Computed values

Task: estimate the GGA-PBEsol result for FrSeO2F (space group P2_1/m).
Answer: lowest zone-center optical phonon frequency (negative if imaginary) 25.14 1/cm